DFT results

At the GGA-PBEsol level, a neutral H interstitial in Co8Pt (space group I4/mmm) (27-atom cell, Pt-rich) shows a formation energy E_f of 0.07 eV. At the HSE level, tetragonal Ag₃PdHf₂ (space group No. 99) shows a N(E) within ~0.4 eV of EF of 0.308 states/eV per atom. According to HSE, the orthorhombic SrLiAs (010) surface (space group No. 62) (thickness t = 11.2 Å) has an electron affinity (EA) of 1.75 eV. According to HSE, the neutral germanium vacancy (site 2 of 2) in rhombohedral Ge₂BiGaTe₅ (space group No. 160) (periodic cell with 36 atoms) has a N(E) within ~0.4 eV of EF of 0.254 states/eV per atom. According to r2SCAN+rVV10, Ti2VCN2 (space group I4/mmm) has a N(E) within ~0.4 eV of EF of 0.406 states/eV per atom. According to HSE, the trigonal HfGa₂CdO₆ (11-20) surface (space group No. 164) (thickness t = 5.1 Å) has an electron affinity (EA) of 3.18 eV. At the r²SCAN level, an antimony atom occupying a cobalt lattice site in B20 CoSi (1 out of 16) shows a ΔE_sub of 6.89 eV. At the r²SCAN level, a neutral indium-on-calcium antisite defect in hexagonal Sn₂In₃CoCa₃ (space group No. 189) (periodic cell with 27 atoms) shows a mean outward displacement of first-shell atoms from the defect site of -0.094 Å and a max. displacement of host atoms of 0.457 Å. At the rev-vdW-DF2 level, the (110) surface of TiAgAl2 (space group P4mm) (10.5 Å film) shows a theoretical energy gap of 0.00 eV. According to r²SCAN, a lutetium atom occupying a scandium lattice site in orthorhombic Bi₂Co₂TaSc (space group No. 31) (1 out of 4) has a theoretical largest energy gap near the Fermi level of 0.891 eV and a theoretical gap between the highest occupied and lowest unoccupied levels of 0.891 eV. At the GGA-PBEsol level, the (110) surface of Ba2HgAsBi (space group Cmc21) (9.2 Å film) shows an average distance from each atom to its closest neighbor of 2.882 Å, a distance between the top and bottom atomic planes of the slab of 9.049 Å and a minimum distance between any two atoms of 2.607 Å. According to HSE, a cobalt atom occupying a germanium lattice site in D019 Fe₃Ge (space group No. 194) (1 out of 6) has a N(E) within ~0.4 eV of EF of 0.343 states/eV per atom, a spin polarisation near the Fermi level of -38.22 %, a cell spin magnetic moment of 55.94 μB and a largest atomic spin magnetic moment of 3.194 μB. According to GGA-PBEsol, Ga2GeS (space group I-42d) has a compression modulus of 64 GPa. At the GGA-PBEsol level, the hexagonal PtRhLa₂P₂ (11-20) surface (space group No. 187) (thickness t = 8.3 Å) shows a N(E) within ~0.2 eV of EF of 0.598 states/eV per atom. According to rVV10, a two-dimensional structure of monoclinic ZrHf₂S₄Se₂ (space group No. 5) (1L nanosheet) has a harmonic average of the effective mass of holes over crystal directions of 0.253 mₑ. At the r2SCAN+D3(BJ) level, a neutral S vacancy (site 3 of 3) in In7GaSe5S3 (space group P3m1) (48-atom cell) shows a mean outward displacement of first-shell atoms from the defect site of -0.348 Å and a max. displacement of host atoms of 0.349 Å.